Calculations on Y₅Si₃O₁₂N (space group #11) with HSE06 yield a calculated direct band gap of 5.76 eV.